Computed values

When LiZn6AlO8 in Pmn21 is calculated with r²SCAN+rVV10, the net magnetic moment μ is 0.0 μB/atom.